Calculated properties

[GFN1-xTB (tight binding)] 21R-silicon carbide, +1.6% biaxial strain in the (0001) plane, other dimensions held: electron effective mass m* = 0.58 m_e [experimental value: unstrained SiC (phase not stated): electron mass = 0.6 m_e (mean value)]
[DFT (PBE)] GeSn5N8 (space group Pm) (remark: doubtful: the gap is so narrow that the bands may be inverted): electron effective mass m* = 0.11 m_e
[DFT (PBE)] LiBiTi₂O₆ (space group #146), -1% biaxial strain in the (0001) plane: electron effective mass m* = 1.60 m_e
[r2SCAN meta-GGA] TiSi₃O₈ (space group #10) (remark: doubtful): electron effective mass m* = 1.20 m_e
[r2SCAN+rVV10] ZrOS (space group I-4m2): electron effective mass m* = 0.22 m_e
[LDA+U] SrCaZr2O6 (space group P4/mmm): electron effective mass m* = 0.49 m_e
[DFT (PBEsol)] antifluorite beryllium carbide, -0.75% uniaxial strain along [111]: electron effective mass m* = 0.30 m_e
[r2SCAN meta-GGA] CdZnTe2 (space group P-4m2), -2.4% biaxial strain in the (110) plane: electron effective mass m* = 0.10 m_e
[r2SCAN meta-GGA] InAl₂As₂Sb (space group #44), -3% uniaxial strain along [001], other dimensions held: electron effective mass m* = 0.12 m_e
[r2SCAN meta-GGA] SnSiO4 (space group I41md), -2.4% biaxial strain in the (001) plane: electron effective mass m* = 0.31 m_e
[DFT (PBEsol)] Zr5SiN8 (space group F-43m): electron effective mass m* = 0.25 m_e
[DFT (PBE)] Ba₂LaVO₆ (space group #87) (remark: doubtful): electron effective mass m* = 0.99 m_e
[DFT (PBEsol)] PbTi₂SnO₆ (space group #99), -1.5% biaxial strain in the (110) plane (remark: doubtful): electron effective mass m* = 0.88 m_e
[DFT (PBEsol)] CdSnSiGeO₇ (space group #1), +1.2% uniaxial strain along [010]: electron effective mass m* = 0.30 m_e
[r2SCAN meta-GGA] Ba₂ZrTiO₆ (space group #123), at 6 GPa (remark: doubtful): electron effective mass m* = 0.71 m_e
[DFT (PBEsol)] cubic perovskite PbSnO3 (space group Pm-3m), +1% uniaxial strain along [001]: electron effective mass m* = 0.24 m_e
[DFT-LDA] zirconium germanate (ZrGeO₄) (space group #119): electron effective mass m* = 0.60 m_e
[PBE+D3(BJ)] Cd2Zn2S3Se (space group P3m1): electron effective mass m* = 0.11 m_e
[optB88-vdW] Ga₂AlP₂As (space group #156): electron effective mass m* = 0.11 m_e
[DFT (PBE)] SnGeSi₆O₁₆ (space group #5), -1% biaxial strain in the (010) plane: electron effective mass m* = 0.76 m_e
[DFT (PBE)] IGZO (InGaZnO₄) (space group #160), -1.5% uniaxial strain along [0001]: electron effective mass m* = 0.20 m_e [experimental value: unstrained InGaZnO4 (amorphous): electron mass = 0.34 m_e]
[PBE+D3(BJ)-ATM] BaSrHf₂O₆ (space group #123), +2% uniaxial strain along [010], other dimensions held: electron effective mass m* = 0.49 m_e
[GLLB-SC] Sc₂YInO₆ (space group #146), +1.5% biaxial strain in the (0001) plane: electron effective mass m* = 0.56 m_e
[DFT-LDA] MoSeTe (space group #187) (remark: doubtful): electron effective mass m* = 0.46 m_e
[r2SCAN meta-GGA] GaAlAs₂ (space group #156): electron effective mass m* = 0.10 m_e
[DFT (PBEsol)] InGa₂Al₂N₅ (space group #160), -2.4% biaxial strain in the (11-20) plane, other dimensions held: electron effective mass m* = 0.21 m_e
[DFT-LDA] ilmenite-type magnesium metagermanate: electron effective mass m* = 0.36 m_e
[r2SCAN meta-GGA] TiGeSi₂O₈ (space group #156) (remark: doubtful): electron effective mass m* = 4.88 m_e
[DFT-LDA] 15R-ZnS (space group R3m), -3% biaxial strain in the (0001) plane, other dimensions held: electron effective mass m* = 0.16 m_e [experimental value: unstrained ZnS (phase not stated): electron mass = 0.28 m_e (300 K)]
[DFT (PBEsol)] GeSb2Se2Te2, sheet: electron effective mass m* = 0.12 m_e
[r2SCAN meta-GGA] bulk Janus 3R-MoSSe, +2% uniaxial strain along [11-20], other dimensions held (remark: doubtful): electron effective mass m* = 0.64 m_e
[r2SCAN meta-GGA] LaYAl₂O₆ (space group #164): electron effective mass m* = 0.41 m_e